DFT results

the NbIr(100)/Mg2Ge(111) interface was studied in r2SCAN+rVV10 with HSE06 band edges (remark: this method failed a lab check: a barrier's change between two metals on one substrate), where its electron barrier equals 0.17 eV and its hole barrier equals 0.26 eV.
the ZnO(000-1)/HfIr3 interface was studied in r2SCAN with HSE06 band edges (remark: this method failed its lab check), where its electron barrier equals 0.01 eV and its hole barrier equals 2.49 eV.
the Ta2C(0001)/InSb(111)A interface was studied in r2SCAN+rVV10 with HSE06 band edges (remark: this method failed a lab check: a barrier's change between two metals on one substrate), where its electron barrier equals 0.22 eV and its hole barrier equals -0.13 eV.
Re(0001)/ZnTiO3(0001) was studied in r2SCAN+rVV10 with HSE06 band edges, where its electron barrier equals 1.82 eV.